Formula	Space group	Theory	Result
Hf6N5	C2/m	PET-MAD-S 1.6 (machine-learned potential)	lowest optical-branch frequency at the BZ center (negative for an imaginary mode) 115.0 cm-1
Cs2K4I5Br	Amm2	PET-OMat-S (machine-learned potential)	volume 51 Å3/atom
Cu4AgPd2In3Sn2	Cm	r²SCAN	volume 19 Å3/atom
ordered Ta1.5Nb0.5Se1.5S1.5	Pm	PBEsol	mean density of states in a window of roughly ±0.4 eV centred on E_F 0.407 states/eV per atom; VRH shear modulus G 54.39 GPa; Hill-averaged Young's modulus 137.3 GPa; maximum zone-centre phonon frequency ω_max of the modelled cell 403.0 cm-1; ΔE_mix vs. Pm Nb4Se3S3 and Pm Ta4Se3S3 -3.280 meV atom⁻¹; ν_H 0.262